a-InGaZnO4 (6.9 OH/nm²), reaction OH* + AcOH → OAc* + H2O (surface group's replacement), 1.16 nm² cell / r2SCAN+rVV10 (remark: one patch of a glass that a learned potential made) / new Ga-O bond length in the product: 1.94 Å